Sn4Te5S (C2/m, no. 12); r²SCAN+rVV10 (remark: doubtful: the cell and its end members may not have kept one structure); energy relative to the composition-weighted average of Sn2Te3 and Sn2S3 in their P-3m1 forms: 24.83 meV per atom